Calculated properties

CuBSSe (I2₁2₁2₁, orthorhombic) | HSE03+SOC | bulk modulus 103 GPa
In₅N₂PAs₂ (Imm2, orthorhombic) | PBEsol | bulk modulus 75 GPa
Au₂ZnSiSe₄ (Pmn2₁, orthorhombic) | PET-OMat-S+D3(BJ) (machine-learned potential) | bulk modulus 39 GPa
CsTlZn₂Sb₂ (P3̄m1, trigonal) | PBEsol | bulk modulus 31 GPa
Co2WSiGe (Cmcm) | BEEF-vdW | bulk modulus 204 GPa
MnGeS4 (C2/m) | rVV10 | bulk modulus 45 GPa
Ti₃Cu₂ (I4/mmm, tetragonal) | PBEsol | bulk modulus 137 GPa
AlBiO₄ (Cmmm, orthorhombic) | MACE-MPA-0 (machine-learned potential) | bulk modulus 179 GPa
MnCoFe2Pd6Ni6 (I4mm) | PET-OMat-S (machine-learned potential) | bulk modulus 126 GPa
Zr₁₂ON₃ (P312, trigonal) | MACE-MPA-0 (machine-learned potential) | bulk modulus 127 GPa
HfTiMoCo (F4̄3m, cubic) | MACE-MPA-0 (machine-learned potential) | bulk modulus 158 GPa
Ga₂Ge₂O₇ (P2₁/c, monoclinic) | MACE-MPA-0 (machine-learned potential) | bulk modulus 97 GPa
LiScIrSb (F-43m) | PBEsol | bulk modulus 132 GPa
Cu₃NiAl₄ (P4/mmm, tetragonal) | PBEsol | bulk modulus 143 GPa
Ag2HgBr4 (I-4) | r²SCAN | bulk modulus 14 GPa
Ru₇Rh₂Ni (P3m1, trigonal) | PBEsol | bulk modulus 320 GPa
MgMnSi (P4/nmm, tetragonal) | MACE-MPA-0 (machine-learned potential) | bulk modulus 82 GPa
KZrO₃ (C2/m, monoclinic) | MACE-MPA-0+D3(BJ) (machine-learned potential) | bulk modulus 98 GPa
Co₂PdAl₃ (P4/mmm, tetragonal) | PBEsol | bulk modulus 185 GPa
SrCoRuGe₂ (I4̄m2, tetragonal) | PBEsol | bulk modulus 91 GPa
Bi₃SbS₂Se₄ (Pm, monoclinic) | rVV10 | bulk modulus 37 GPa
TiTaAl₂C₄ (C2/m, monoclinic) | PET-OMat-S (machine-learned potential) | bulk modulus 211 GPa
Mn₂Fe₂Co (R3m, rhombohedral) | MEAM (force field) | bulk modulus 165 GPa
MnPbTeO6 (P312) | PBEsol (remark: not the ground state) | bulk modulus 108 GPa